DFT results

With derived from HSE06, and from the study of a defect (r2SCAN, against HSE06's band edges, with one trapped carrier's self-interaction removed), we obtain for a lithium-for-zinc substitution (Li_{Zn}) in orthorhombic AlNaO4Zn2 (space group Pmn2_1) an energy separation between the dopant's acceptor level and the closer band edge of 1.35 eV. Calculations on triclinic Cu2Nb2O2Rb3Te6Tl (space group P-1) with r2SCAN meta-GGA yield a magnetic moment of 0.0 μB/atom. With r2SCAN+rVV10, we obtain for orthorhombic AgAlSSe (space group I2_12_12_1) a volume of 22 Å^3/atom. Calculations on trigonal AlF4H2NaYb (space group P321) with r2SCAN meta-GGA yield a volume of 13 Å^3/atom. With r2SCAN meta-GGA, we obtain for a (001) slab of tetragonal HfIn2Ru2 (space group I4/mmm) a γ_surf of 0.7 J/m². With HSE06 hybrid DFT, we obtain for tetragonal As2MgSn (space group P-4m2) a calculated smallest direct gap of 0.64 eV and a bandgap calculated with spin–orbit coupling (SOC) of 0.54 eV. With r2SCAN meta-GGA, we obtain for orthorhombic Mg26O25 (space group Pmmm) a K_0 of 65 GPa. With HSE06 hybrid DFT, we obtain for triclinic As15Cd8Mo (space group P1) a calculated smallest direct gap of 0.87 eV. With HSE06 hybrid DFT, we obtain for triclinic O7SrW2 (space group P-1) a calculated band gap E_g of 0.6 eV. Calculations on Ca9As2Se6 (space group P-31m) with HSE06 hybrid DFT yield a calculated smallest direct gap of 1.78 eV and a bandgap calculated with spin–orbit coupling (SOC) of 1.31 eV. Calculations on monoclinic GeLu7Nb7O32W (space group P2) with r2SCAN meta-GGA yield a ρ of 7.69 g/cc. Calculations on the (001) surface of Na3LuBi2Te6 (space group C2/m) with r2SCAN+rVV10 yield a γ_surf of 0.5 J/m².